Computed values

Compound  Space group  System  Theory  Remark  Result  expt.
TiSi  Cmmm  (010) surface, 8.3 Å film  revPBE  -  electronic DOS in a window of about ±0.2 eV centered on the Fermi energy 0.901 states/eV per atom  -
NiB  Cmcm  -  revPBE  -  electronic DOS in a window of about ±0.2 eV centered on the Fermi energy 0.283 states/eV per atom; average v$_F$ 4.793 10⁵ m/s  -
rhombohedral Cd$_2$SeTe  R3m  Te-site I (ITe), under -1.2% of biaxial strain in the (0001) plane ({111} on the underlying cubic axes), 1 in 7  DFT (LDA)  doubtful: it includes the strain energy of another functional's geometry  substitution energy 0.06 eV  -
trigonal SnGe$_2$SeTe$_2$  P3m1  (11-20) facet, 6.3 Å film  DFT-PBE  -  IP 4.85 eV  -
wurtzite indium(III) nitride  P6$_3$mc  In-site Mg (MgIn), 1 in 18  DFT-PBE  -  unit cell dimension a 3.571 Å; c 5.772 Å; ⟨d$_{NN}$⟩ (dopant site, 4-fold coordination) 2.122 Å; ΔV/V (per-atom volumes) -0.959 %  -
α-cristobalite SiO2  P41212  neutral Si vacancy, 24-atom cell  WC  -  net spin magnetisation per cell 4 Bohr magnetons; largest local spin magnetic moment μ$_{spin}$ 0.913 Bohr magnetons  -
rhombohedral CsCd$_4$P$_3$  R-3m  (11-20) facet, 10.9 Å film  DFT-r2SCAN  -  average nearest-neighbor distance ⟨d$_{NN}$⟩ 2.706 Å; film thickness measured between the outermost atomic centers 9.863 Å; closest atom–atom distance 2.487 Å  -
zinc-blende InSb  F-43m  neutral In-on-Sb antisite, 32-atom cell, Sb-rich  DFT-PBEsol  doubtful  E$_f$ 1.22 eV  -
trigonal Zr$_3$CN$_2$  P-3m1  (10-10) facet, 8.5 Å film  DFT-PBEsol  -  electronic DOS in a window of about ±0.2 eV centered on the Fermi energy 0.337 states/eV per atom  -
8H-silicon carbide  -  C-site N (NC) (site 1 of 4), 12.5% N  DFT-r2SCAN  doubtful  net spin magnetisation per cell 0.337 Bohr magnetons; largest local spin magnetic moment μ$_{spin}$ 0.043 Bohr magnetons  -
orthorhombic TiMoN  Imma  (110) facet, 7.4 Å film  DFT-PBEsol  -  WF 3.49 eV  -
monoclinic Ge$_3$Sn  C2/m  Ge-site Ga (GaGe) (next to 2 Ge and 2 Sn), 1 in 24  DFT-PBEsol  -  unit cell dimension a 15.50 Å; b 4.141 Å; c 7.190 Å; ⟨d$_{NN}$⟩ (dopant site, 4-fold coordination) 2.508 Å; ΔV/V (per-atom volumes) -0.209 %  -
monoclinic CSi$_2$O$_6$  C2  neutral vacancy on the Si sublattice (VSi), 36-atom cell, from the pure elements  PBE+D3(BJ)  doubtful: it includes the strain energy of another functional's geometry  E$_f$ 13.66 eV  -
trigonal CdZn$_2$O$_3$  P3m1  (11-20) facet, 5.1 Å film  DFT-PBE  -  surface energy per unit area 0.72 J/m²  -
orthorhombic BaHfTe$_3$  Pnma  (100) facet, 4.0 Å film  DFT-PBE  doubtful: it includes the strain energy of another functional's geometry  surface energy per unit area 0.63 J/m²  -
monoclinic Pt$_3$PdSi$_4$  Pm  Pt-site Fe (FePt) (site 2 of 3), 1 in 12  DFT-r2SCAN  -  electronic DOS in a window of about ±0.4 eV centered on the Fermi energy 0.235 states/eV per atom  -
monoclinic Si$_8$Ge$_6$SnC  Cm  -  GFN1-xTB (tight binding)  -  volume 22.2 Å³/atom  -
cubic AlGa$_3$N$_4$  Pm-3m  -  DFT-PBE  doubtful: it includes the strain energy of another functional's geometry  energy relative to the composition-weighted average of AlN and GaN in their Fm-3m forms 27.47 meV per atom  -
monoclinic WMoTe$_4$  Pm  neutral Te on the Mo site (TeMo) (site 2 of 2), 24-atom cell  rVV10  -  average nearest-neighbor outward relaxation at the defect site 0.206 Å; largest atomic shift in the host crystal 0.743 Å  -
TaMo2ReS8  #25  Br substituting for S (Br_{S}) (next to 1 Mo and 2 Ta), 1 in 16  rev-vdW-DF2  -  electronic DOS in a window of about ±0.4 eV centered on the Fermi energy 0.313 states/eV per atom  -
orthorhombic PtNi$_5$  Pmmm  (110) facet, 8.4 Å film  DFT-PBE  -  surface energy per unit area 1.74 J/m²  -
tetragonal Mg$_3$H$_2$Cl$_4$  I4/mmm  (100) facet, 7.3 Å film  HSE06@PBE  -  electron affinity 2.59 eV  -
PdPb2  I4/mcm  (101) surface, 11.3 Å film  DFT-r2SCAN  -  WF 4.04 eV  -
rhombohedral Zr$_3$CN  R3c  neutral vacancy on the N sublattice (VN), 30-atom cell, from the pure elements  PET-OMat-S (machine-learned potential)  -  E$_f$ 3.73 eV  -
strontium hydride (SrH$_2$)  -  slab model of the (111) surface, about 10 Å thick, with Cl for the outermost H  RPBE  -  theoretical E$_g$ 2.41 eV  -
PbTe  I4/mmm  neutral Pb vacancy, under +1% of biaxial strain in the (001) plane, 32-atom cell  DFT (LDA)  doubtful  net spin magnetisation per cell 0.000 Bohr magnetons  -
orthorhombic SnGe$_7$  Amm2  neutral vacancy on the Sn sublattice (VSn), 32-atom cell  r²SCAN+rVV10  -  electronic DOS in a window of about ±0.4 eV centered on the Fermi energy 0.165 states/eV per atom  -
Ir5Co3Al8  Amm2  -  DFT-r2SCAN  -  electronic DOS in a window of about ±0.4 eV centered on the Fermi energy 0.275 states/eV per atom  -
rock-salt PbSe  Fm-3m  -  DFT-PBE  -  formation enthalpy -0.58 eV/atom  formation enthalpy = -0.5332 eV/atom (298 K)
triclinic Si$_6$Ge$_5$Sn  P1  neutral vacancy on the Si sublattice (VSi) (site 3 of 6), 24-atom cell  DFT-PBE  -  theoretical ε(lowest unoccupied) − ε(highest occupied) 0.000 eV  -
ZrO2  -  (101) film, about 15 Å thick, with Se for the outermost O  HSE06@PBE  -  theoretical E$_g$ 2.42 eV  -
trigonal MgCd$_2$Zn$_3$Se$_6$  P31m  -  GLLB-SC  -  average electron effective mass 0.14 m_e  -